Computed values

Within r2SCAN, Ti8Rb7O20 (P2_1/m) is found to have a ΔEf of -2.9 eV atom⁻¹.
Mg11Sc4Si (P2_1/m) was studied in r2SCAN, where its ΔEf equals -0.1 eV atom⁻¹.